Computed values

Crystal, Symmetry, System, Theory, Remark, Result
Li₂O, Fm3̄m, "Fe substitutional on Li (Fe_Li), 1 in 32", r²SCAN, -, substitution energy 4.37 eV
Zr₂AuAl₂, P4/mbm, "(100)-oriented surface, 16.4 Å film", HSE, -, workfunction 3.79 eV
DyAsO₄, I4₁/amd, "(110)-oriented surface, 5.0 Å film", MACE-MPA-0 (machine-learned potential), -, surface energy γ 0.84 J/m^2
TaW₂, C2/m, -, r²SCAN, -, V/N 16.5 Å^3/atom
NiHf, P31m, -, r²SCAN, -, theoretical density 12.53 g/cc; mean nearest-neighbor separation 2.602 Å; lattice parameter a 7.619 Å; lattice parameter c 5.626 Å; mean interatomic distance between hafnium and its 7 nearest neighbouring atoms 2.713 Å
Ba3Nb2TiO9, P-3m1, -, r²SCAN, -, formation enthalpy -3.28 eV atom⁻¹
Hg₅SeTe₄, I4̄, "Au substitutional on Hg (Au_Hg) (next to 4 Te), 1 in 15", PET-OMat-S (machine-learned potential), -, substitution energy 0.36 eV
FeCo₄, P6̄m2, "Ni substitutional on Fe (Ni_Fe), 25% Ni", GGA-PBEsol, -, DOS within ~0.4 eV of E_F 1.223 states/eV per atom; spin polarization ratio near the Fermi energy -24.62 %; cell spin magnetic moment 31.15 μ_B; largest atomic spin magnetic moment 2.207 μ_B
CrCo, Pmma, "(001)-oriented surface, 12.9 Å film", GGA-PBEsol, -, workfunction 4.37 eV
PbSb2O6-type MnSb₂O₆, -, "(112̄0)-oriented surface, 7.8 Å film", r²SCAN+rVV10, doubtful: it includes the strain energy of another functional's geometry, surface energy γ 1.68 J/m^2
Zr₄ZnSb, P4/mcc, -, GGA-PBEsol, -, stiffness matrix element C33 192.2 GPa; stiffness matrix element C44 87.19 GPa; Voigt-Reuss-Hill Poisson ratio ν_VRH 0.274; longitudinal acoustic velocity (polycrystalline average) 5.128 km s⁻¹; v_t (polycrystal) 2.862 km s⁻¹; θ_D from elastic constants 345.1 K
La₃BiO₇, Cmcm, "Lu substitutional on La (Lu_La) (7-fold site), 1 in 12", mBEEF, doubtful: it includes the strain energy of another functional's geometry, substitution energy 0.19 eV
LiH2N, -, "Ni substituting for Li in a sheet, 25% Ni", HSE, doubtful, EA 1.46 eV
CsRb₂Au₃As₂, R3̄m, -, r²SCAN, -, stiffness matrix element C33 48.75 GPa; stiffness matrix element C44 10.89 GPa; Voigt-Reuss-Hill Poisson ratio ν_VRH 0.315; longitudinal acoustic velocity (polycrystalline average) 2.238 km s⁻¹; v_t (polycrystal) 1.163 km s⁻¹; θ_D from elastic constants 123.1 K
KHTe, P1, "Se substitutional on Te (Se_Te) (3-fold site), 16.7% Se", GGA-PBEsol, "doubtful: differences from other cells or methods may come from unequal k-meshes, smearings or other settings", change in average atomic volume -4.260 %
Sc₃CoCu₂, Cmmm, -, HSE, -, calculated band-gap energy 0.00 eV
nine-layer rhombohedral BaRuO₃, -, "Rb substitutional on Ba (Rb_Ba) (site 2 of 2), 1 in 6", r²SCAN+SOC, doubtful: it includes the strain energy of another functional's geometry, substitution energy 3.20 eV
rock-salt ScAs, -, "(001)-oriented surface, 8.1 Å film", r²SCAN+SOC, doubtful: it includes the strain energy of another functional's geometry, surface energy γ 0.75 J/m^2
La₄CoSnBi, P2₁/m, "neutral Sn vacancy (V_Sn), 28-atom cell", HSE, -, DOS within ~0.4 eV of E_F 0.574 states/eV per atom
MgCdSSe, Cm, -, HISS, -, calculated maximum gap around the Fermi energy 3.064 eV; calculated E_LUMO − E_HOMO 3.064 eV
BaCa₂MgSi₂O₈, P3̄, -, r²SCAN, doubtful, harmonic average of the effective mass of holes over crystal directions 3.662 m_0
Cu₂AlBSe₄, I4̄, -, HISS+SOC, -, calculated lowest direct bandgap 3.020 eV
Ta₄NbIr₅, P4/mmm, "(101)-oriented surface, 11.3 Å film", vdW-DF-cx, -, DOS within ~0.2 eV of E_F 0.776 states/eV per atom
Al6PAs3Sb2, Pm, -, HSE, -, calculated maximum gap around the Fermi energy 1.443 eV; calculated E_LUMO − E_HOMO 1.443 eV
Lu₂Ni₂In, P4/mbm, "(100)-oriented surface, 7.2 Å film", HSE, -, calculated band-gap energy 0.00 eV
Cu2InO4, I41/a, -, AM05, -, DOS within ~0.4 eV of E_F 0.482 states/eV per atom
Sc₂Rh₄Cu₂B, I4/mmm, "neutral Sc antisite on the Rh site (Sc_Rh), 36-atom cell, from the pure elements", GGA-PBEsol, -, formation enthalpy 1.20 eV
CaMg3, P63/mmc, "(0001) surface, 10.6 Å film", GGA-PBEsol, -, surface energy γ 0.64 J/m^2
CaCu₂Zn₂, I4/mmm, "(100)-oriented surface, 8.2 Å film", BLYP, -, DOS within ~0.2 eV of E_F 0.449 states/eV per atom
Pt2Au2Cu3, P-1, "Zn substituting for Au, 1 in 8", HSE12s, -, DOS within ~0.4 eV of E_F 0.263 states/eV per atom
SrRh₂Sn₂, I4/mmm, "(100)-oriented surface, 4.4 Å film", rev-vdW-DF2, doubtful: it includes the strain energy of another functional's geometry, surface energy γ 1.02 J/m^2
Ba₃CaNi, R3̄m, "Zn substitutional on Ni (Zn_Ni), 1 in 7", vdW-DF3-opt1, -, DOS within ~0.4 eV of E_F 0.981 states/eV per atom